First-principles data

At the DFT-PBEsol level, Hf2WN3 (Immm) shows a bulk modulus of 310 GPa.
According to DFT-PBEsol, Ba4AsCl5 (Immm) has a bulk modulus of 27 GPa.
According to DFT-HSE06, AuSnSb (P213) has a bulk modulus of 79 GPa.
At the DFT-PBEsol level, HfTiGe (Ima2) shows a bulk modulus of 140 GPa.
At the MACE-MPA-0 (machine-learned potential) level, Rb2PbSe2O8 (R-3m) shows a bulk modulus of 29 GPa.
At the DFT-HSE06 level, FeGaGe (F-43m) shows a bulk modulus of 134 GPa.
According to PET-OMat-S (machine-learned potential), Cu3In3SeS5 (P31m) has a bulk modulus of 59 GPa.
According to DFT-PBEsol, ScCN2F (Cmcm) has a bulk modulus of 74 GPa.